Simulation summary

Crystal  Symmetry  Method  Remark  Ga₂S₃–Al₂S₃ mixing energy (Cc endmembers as reference) [meV per atom]
ordered Al₀.₅Ga₁.₅S₃  P1  HSE06 hybrid DFT  doubtful: it includes the strain energy of another functional's geometry  1.389
AlGaS₃  Cc  HSE06 hybrid DFT  doubtful: it includes the strain energy of another functional's geometry  2.037